amorphous InGaZnO4 of low density (5.53 g/cm³), O atom (of those within 4 Å) whose 1s level changes most at an O vacancy (charge 0) | r²SCAN with half a core hole (remark: such values missed their lab check; a learned potential made the glass; some sites may ionize in a larger cell; some sites include a lasting rearrangement of the glass) | change in centroid energy of an atom's O K-edge absorption on introducing the defect, averaged over the 4 sites with a first coordination shell of 1 In and 2 Ga -0.05 eV | O K-edge XANES centre-of-gravity shift relative to the defect-free host at the same atom, averaged over the 7 sites coordinated by 1 In, 1 Ga and 1 Zn -0.11 eV
amorphous oxide of In and Ga in the atomic ratio 1:5, hydroxyl's O at interstitial H (charge +1) | r²SCAN with a full core hole (remark: such values missed their lab check; a learned potential made the glass; some sites include a lasting rearrangement of the glass) | change in centroid energy of an atom's O K-edge absorption on introducing the defect, averaged over the 9 sites with a first coordination shell of 1 In and 1 Ga 0.93 eV | change in centroid energy of an atom's O K-edge absorption on introducing the defect, averaged over the 4 sites with a first coordination shell of 1 In and 2 Ga 0.82 eV
amorphous oxide of In and Zn in the atomic ratio 5:1, O atom (of those within 4 Å) whose 1s level changes most at an O vacancy (charge 0) | r²SCAN with half a core hole (remark: such values missed their lab check; a learned potential made the glass; most sites may ionize in a larger cell; some sites aren't minima in HSE06; some sites include a lasting rearrangement of the glass) | mean O K-edge XAS centroid shift over 21 sites, relative to the same atom in the defect-free structure -0.11 eV | O K-edge absorption centroid shift relative to the same atom without the defect, minimum over 21 sites -0.71 eV | O K-edge XAS center-of-mass shift relative to the same atom with no defect (top of the range over 21 sites) 0.38 eV | 1σ scatter of the O K-edge XAS center-of-gravity shift over 21 sites 0.31 eV | change in centroid energy of an atom's O K-edge absorption on introducing the defect, averaged over the 3 sites with a first coordination shell of 2 In and 2 Zn -0.10 eV | shift of the O K-edge absorption centroid relative to the same atom without the defect, mean over the 4 sites bonded to 3 In 0.13 eV